First-principles data

barium hexafluorotitanate (11-20) surface (R-3m), d_slab = 3.7 Å | r2SCAN+D3(BJ)+SOC (remark: doubtful: it includes the strain energy of another functional's geometry) | surface energy: 0.39 J/m^2
Ag₈LaTe₆ (R-3), Sb dopant on an Ag site (SbAg) (7-fold site), 1-in-16 replacement | PBEsol | DOS within ~0.4 eV of E_F: 0.107 states/eV per atom
Ir₈S₇Te₅ (P1) | r2SCAN | E_f: -0.23 eV per atom
GeRu₄Si₃ (1 1 0) surface (P4/mmm), d_slab = 4.1 Å | HSE06 | workfunction: 4.78 eV
Ag₄Cu₅ (I4/mmm) | EAM (force field) | B_0: 115 GPa
AuIn₈Pd₆ (R-3), neutral Au on the Pd site (AuPd), periodic cell with 30 atoms | HSE06 | DOS within ~0.4 eV of E_F: 0.283 states/eV per atom
pyrite-type PbO2 (Pa-3), (110) surface, 3.8 Å film | SevenNet-0 (machine-learned potential) | surface energy: 0.54 J/m^2
gadolinium tritelluride (Cmcm) | rVV10 | B_0: 42 GPa